* C_Si in the surface plane of C54-TiSi2(111) (Si termination), axis convention a < b < c, C relaxes away from the substitutional site: rev-vdW-DF2 (remark: the clean surface is partly reconstructed) vertical position of C above the clean surface's outermost atoms -0.70 Å, displacement Δr of C from its nominal lattice site 1.00 Å, nearest C–Si separation 1.86 Å, nearest C–Ti separation 2.25 Å, Bader charge on C -2.12 e, maximal displacement magnitude among host atoms 0.31 Å
* single C dopant replacing a host atom 5.2 Å under the Mo(111) surface, C moves off-site on relaxation: rev-vdW-DF2 vertical position of C above the clean surface's outermost atoms -5.94 Å, displacement Δr of C from its nominal lattice site 1.21 Å, nearest C–Mo separation 2.12 Å, Bader charge on C -1.20 e, maximal displacement magnitude among host atoms 0.21 Å